Simulation summary

cyclo[CCCHCH(O)CHCH]_ad + O_ad → cyclo[CCCCHCH(O)CH]_ad + OH_ad on the (110) surface of Mo; harmonic transition-state theory on r2SCAN+rVV10//rev-vdW-DF2 (remark: the same calculation in rev-vdW-DF2 missed its lab check on barriers); log10 of the forward rate constant in s⁻¹ (200 °C, per site at unit coverages) -8.7; log10 of the forward rate constant in s⁻¹ (300 °C, per site at unit coverages) -4.9; log10 of the forward rate constant in s⁻¹ (400 °C, per site at unit coverages) -2.2; log10 of the backward rate constant in s⁻¹ (300 °C, per site at unit coverages) 6.5
reaction MoH2(Cp)* → MoH(Cp)* + H* on Si-terminated hexagonal MoSi2(10-11); harmonic transition-state theory on optB88-vdW//rev-vdW-DF2 (remark: the same calculation in rev-vdW-DF2 missed its lab check on barriers); log10 of the forward rate constant in s⁻¹ (200 °C) 11.0; log10 of the forward rate constant in s⁻¹ (300 °C) 11.4; log10 of the forward rate constant in s⁻¹ (400 °C) 11.7; log10 of the backward rate constant in s⁻¹ (300 °C, per site at unit coverages) 9.2